Simulation summary

PBEsol on rescaled r2SCAN geometries gives an isolated 2.25 nm thick (100) slab of HfN (No. 225) (conduction along [011] at 300 K, 10 atomic planes thick) (remark: not checked against measurements) a ballistic conductance normalised to width of 30.5 G₀/nm, a ballistic conductance per unit cross-sectional area of 1.05 ×10¹⁵ S/m², a (G_bal/A)/(G_bal/A)_bulk of 0.901 and a fraction of bulk conductivity at the same constant scattering time of 0.795.

PBEsol on rescaled r2SCAN geometries predicts that a free-standing 2.23 nm thick (100) film of TaC (Fm-3m) (10 atomic layers, 300 K, current along [011]) (remark: not checked against measurements) has a ballistic electrical conductance per unit width with a rigid -0.2 eV shift of the Fermi level of 27.2 G₀/nm, a ballistic electrical conductance per unit width with a rigid -0.1 eV shift of the Fermi level of 27.9 G₀/nm, a ballistic electrical conductance per unit width with a rigid +0.1 eV shift of the Fermi level of 30.1 G₀/nm and a ballistic electrical conductance per unit width with a rigid +0.2 eV shift of the Fermi level of 34.3 G₀/nm.

PBEsol + non-self-consistent spin-orbit coupling on rescaled r2SCAN geometries gives a free-standing 1.22 nm thick (100) film of PtAl (P213) (10 atomic layers, both faces Al/Pt-terminated and cut 0.92 Å above the next Al/Pt layer, with 4.2 O atoms/nm² adsorbed in an ordered layer on the top face, 300 K, current along the more conductive in-plane <100> axis) (remark: not checked against measurements) a ballistic electrical conductance per unit width with a rigid -0.2 eV shift of the Fermi level of 4.39 G₀/nm, a ballistic electrical conductance per unit width with a rigid -0.1 eV shift of the Fermi level of 4.28 G₀/nm, a ballistic electrical conductance per unit width with a rigid +0.1 eV shift of the Fermi level of 3.20 G₀/nm and a ballistic electrical conductance per unit width with a rigid +0.2 eV shift of the Fermi level of 3.69 G₀/nm.

r2SCAN predicts that an isolated 1.95 nm thick (100) slab of TiSi (No. 62) (slab of 24 atomic planes cleaved to leave Ti 0.86 Å above the underlying Si plane on each face, conduction along [010] at 300 K) (remark: not checked against measurements; very sensitive to the Fermi level) has a ballistic conductance normalised to width of 4.85 G₀/nm, a ballistic conductance per unit cross-sectional area of 0.192 ×10¹⁵ S/m², a (G_bal/A)/(G_bal/A)_bulk of 0.765 and a fraction of bulk conductivity at the same constant scattering time of 0.440.

PBEsol on rescaled r2SCAN geometries gives an isolated 2.34 nm thick (110) slab of AuAl2 (No. 225) (conduction along [001] at 300 K, 11 atomic planes thick) (remark: not checked against measurements) a ballistic conductance normalised to width of 16.6 G₀/nm, a ballistic conductance per unit cross-sectional area of 0.552 ×10¹⁵ S/m², a (G_bal/A)/(G_bal/A)_bulk of 0.744 and a fraction of bulk conductivity at the same constant scattering time of 0.513.

RPBE on rescaled r2SCAN geometries gives an isolated 0.8 nm thick (010) slab of Ru2Si (No. 62) (conduction along [001] at 300 K, 4 atomic planes thick) (remark: not checked against measurements) a ballistic electrical conductance per unit width with a rigid -0.2 eV shift of the Fermi level of 3.50 G₀/nm, a ballistic electrical conductance per unit width with a rigid -0.1 eV shift of the Fermi level of 3.34 G₀/nm, a ballistic electrical conductance per unit width with a rigid +0.1 eV shift of the Fermi level of 4.14 G₀/nm and a ballistic electrical conductance per unit width with a rigid +0.2 eV shift of the Fermi level of 3.91 G₀/nm.

r2SCAN gives an isolated 0.63 nm thick (01-12) slab of Pt2Al3 (No. 164) (conduction along [2-1-10] at 300 K, 9 atomic planes thick) (remark: not checked against measurements) a ballistic conductance normalised to width of 4.45 G₀/nm, a ballistic conductance per unit cross-sectional area of 0.544 ×10¹⁵ S/m², a (G_bal/A)/(G_bal/A)_bulk of 1.12 and a fraction of bulk conductivity at the same constant scattering time of 0.805.

RPBE on rescaled PBEsol geometries predicts that an isolated 1.19 nm thick (0001) slab of Co (No. 194) (slab of 6 atomic layers, ordered Cl adlayer (9.6 atoms/nm²) on the top surface, 300 K, transport along [1-100]) (remark: not checked against measurements; the adsorbed atoms are so close that they probably repel and overlap) has a ballistic electrical conductance per unit width with a rigid -0.2 eV shift of the Fermi level of 15.4 G₀/nm, a ballistic electrical conductance per unit width with a rigid -0.1 eV shift of the Fermi level of 15.7 G₀/nm, a ballistic electrical conductance per unit width with a rigid +0.1 eV shift of the Fermi level of 16.3 G₀/nm and a ballistic electrical conductance per unit width with a rigid +0.2 eV shift of the Fermi level of 17.2 G₀/nm.